## trimolybdenum silicide [Pm3̄n], free-standing 0.18 nm thick (100) film, 1 atomic plane thick, symmetric Mo/Si-terminated slab, at 300 K, I ∥ the poorer-conducting in-plane <100> axis
PBEsol + non-self-consistent spin-orbit coupling on rescaled r2SCAN geometries results
remark: not checked against measurements; partly reconstructed from the ideal cut; functionals differ widely on its moments; very sensitive to the Fermi level
ballistic conductance per width: 0.878 G₀/nm
ballistic conductance per cross-sectional area: 0.373 ×10¹⁵ S/m²
ratio to the bulk's ballistic conductance per area: 0.464
ratio to the bulk's conductivity (at the same constant relaxation time): 0.211

## Al3 Pd2 [P3̄m1], free-standing 3.1 nm thick (0001) film, 30-atomic-layer slab, both surfaces Al-terminated, unrelaxed spacing of 1.02 Å to the subsurface Pd layer, T = 300 K, transport along [112̄0]
r²SCAN results
remark: not checked against measurements
ballistic conductance per width (Fermi level shifted by -0.2 eV): 22.1 G₀/nm
ballistic conductance per width (Fermi level shifted by -0.1 eV): 22.0 G₀/nm
ballistic conductance per width (Fermi level shifted by +0.1 eV): 19.7 G₀/nm
ballistic conductance per width (Fermi level shifted by +0.2 eV): 19.8 G₀/nm

## zirconium disilicide [Cmcm], free-standing 2.48 nm thick (010) film, 16-atomic-layer slab, both surfaces Si-terminated, unrelaxed spacing of 2.14 Å to the subsurface Zr layer, T = 300 K, transport along [100]
r²SCAN results
remark: not checked against measurements
ballistic conductance per width (Fermi level shifted by -0.2 eV): 14.0 G₀/nm
ballistic conductance per width (Fermi level shifted by -0.1 eV): 13.3 G₀/nm
ballistic conductance per width (Fermi level shifted by +0.1 eV): 12.1 G₀/nm
ballistic conductance per width (Fermi level shifted by +0.2 eV): 13.0 G₀/nm

## triniobium aluminide [Pm3̄n], free-standing 1.09 nm thick (111) film, 15 atomic layers, Al-terminated on both sides, T = 300 K, transport along [12̄1]
PBEsol + non-self-consistent spin-orbit coupling on rescaled r2SCAN geometries results
remark: not checked against measurements
ballistic conductance per width: 3.21 G₀/nm
ballistic conductance per cross-sectional area: 0.230 ×10¹⁵ S/m²
ratio to the bulk's ballistic conductance per area: 0.245
ratio to the bulk's conductivity (at the same constant relaxation time): 0.112